compound  symmetry  system  theory  E(lowest empty d) − E<sub>CBM</sub> (G0W0, r2SCAN starting point) [eV]
FeZrSbO<sub>6</sub>  #102  -  spin-polarised G₀W₀@r2SCAN  0.00
CaVO<sub>2</sub>  #166  start: r²SCAN  spin-polarised G₀W₀@r2SCAN  0.06